First-principles data

- Sr2CN2F2 (P-3m1), (11-20)-oriented surface, d_slab = 8.0 Å: DFT-LDA (remark: doubtful: it includes the strain energy of another functional's geometry) E_surf 0.6 J m⁻²
- intermetallic ZrTi2Mn (P4/mmm), (110)-oriented surface, d_slab = 8.5 Å: r²SCAN E_surf 2.0 J m⁻²
- Ag5F4Br (I4/m), (100)-oriented surface, d_slab = 11.7 Å: GGA-PBEsol E_surf 0.3 J m⁻²
- hafnium palladium arsenide HfPdAs (P-62m), (10-10)-oriented surface, d_slab = 17.2 Å: rev-vdW-DF2 (remark: doubtful: it includes the strain energy of another functional's geometry) E_surf 1.7 J m⁻²
- Ag2SiS3 (Cmc21), (100)-oriented surface, d_slab = 17.1 Å: r²SCAN E_surf 0.2 J m⁻²
- thallium hafnium selenide Tl2HfSe3 (P21/m), (010)-oriented surface, d_slab = 7.9 Å: HSE E_surf 0.3 J m⁻²
- thallium zirconium telluride Tl4ZrTe4 (C2/m), (110)-oriented surface, d_slab = 12.1 Å: HSE E_surf 0.2 J m⁻²
- strontium platinum antimonide SrPtSb (P-6m2), (11-20)-oriented surface, d_slab = 11.3 Å: PET-MAD-S 1.6 (machine-learned potential) E_surf 0.9 J m⁻²